According to DFT-r2SCAN, a NbSi3 electrode on amorphous Al2O3 (remark: a learned potential made the glass; this method failed a lab check: effective work function on HfO₂) has a metal gate effective work function of 4.033 eV.

At the r²SCAN+rVV10 level, the SrF2(111)/TiN(001) interface shows a separation between the metal and substrate slabs of 2.12 angstrom.

According to HSE06+SOC, the interface of Cd0.8125Hg0.1875Se with MgTe0.6875S0.3125 (substrate: Cd0.8125Hg0.1875Se(001)) has a conduction-band edge of MgTe0.6875S0.3125 above that of Cd0.8125Hg0.1875Se of 1.736 eV, a valence-band edge of Cd0.8125Hg0.1875Se above that of MgTe0.6875S0.3125 of -0.055 eV, a calculated energy gap of Cd0.8125Hg0.1875Se of 1.040 eV and a calculated energy gap of MgTe0.6875S0.3125 of 2.721 eV.

According to r²SCAN+rVV10, the C54-structured TiSi2(111)/Pt(001) interface has a separation between the metal and substrate slabs of 0.80 angstrom.

According to r²SCAN+rVV10 with HSE06 band edges, P-421m BaS3(001) on Fm-3m BaTe(100) has a valence-band edge of BaS3 above that of BaTe of -1.65 eV and a conduction-band edge of BaS3 above that of BaTe of -1.25 eV.

According to r²SCAN+rVV10 with HSE06 band edges, BaSrTi2O6(100) (I4mm) [perovskite (110)]/Bi2SiO5(110) (Cmc2_1) has a valence-band edge of BaSrTi2O6 above that of Bi2SiO5 of -0.62 eV.

According to r²SCAN+rVV10, AgMg(110) on MoSi2(110) (molybdenum disilicide structure) has a work of separation (WoS) of 2.15 J m⁻², an interfacial work of adhesion (bounded above by 2γ of the metal) of 2.15 J m⁻², a wetting angle of 14 degrees and a separation between the metal and substrate slabs of 2.34 angstrom.

According to r²SCAN with HSE06 band edges, Si(001) contacted by Ta (remark: this method failed a lab check: a barrier's change between two contacts on one III–V crystal; this method failed a lab check: a barrier's change between two nitrides or other such compounds on Si or Ge) has an n-type Schottky barrier of 0.37 eV and a p-type Schottky barrier of 0.75 eV. As measured, Ta on Si has a Schottky barrier for electrons of 0.59 eV (n-type; contact is a silicide of the listed metal).

According to r²SCAN+rVV10, the TeO2(101)/Zr(0001) interface (remark: the interface didn't stay intact) has a separation between the metal and substrate slabs of -0.74 angstrom.

At the r²SCAN+rVV10 level, P4/mmm MnPt(001) on P63/mmc WSe2(0001) shows a shortest distance across the interface of 2.56 angstrom and an interface dipole potential of 0.82 eV.

According to r²SCAN with HSE06 band edges, TiS on diamond(111) (remark: this method failed its lab check) has an n-type Schottky barrier of 3.92 eV and a p-type Schottky barrier of 1.38 eV.

According to r²SCAN+rVV10 with HSE06 band edges, InSb(110) (F-43m)/AgAlSe2(101) (I-42d) has a valence-band edge of InSb above that of AgAlSe2 of 1.16 eV and a conduction-band edge of InSb above that of AgAlSe2 of -1.07 eV.

At the r²SCAN with hybrid band edges level, amorphous Sc0.7Si0.3O1.65 on Si (remark: a learned potential made the glass; this method failed its lab check) shows a conduction-band edge of Sc0.7Si0.3O1.65 above that of Si of 2.138 eV and a valence-band edge of Si above that of Sc0.7Si0.3O1.65 of 3.585 eV.

According to r²SCAN+rVV10, a film of Ir2P(110) (Fm-3m) on Tl2BeF4(001) (Pnma) (remark: this method failed a lab check: work of separation) has a work of interfacial separation of 0.77 J m⁻².

At the r²SCAN+rVV10 level, a film of Ru5Si3(110) (Pbam) on MoO3(100) (Pnma) shows a shortest distance across the interface of 1.96 angstrom and an interface dipole potential of -1.95 eV.

According to r²SCAN+rVV10, a film of Ni2Si(001) (Pnma) on ScAlN2(100) (Pmc2_1) [wurtzite (11-20)] (remark: this method failed a lab check: work of separation) has a work of interfacial separation of 2.50 J m⁻².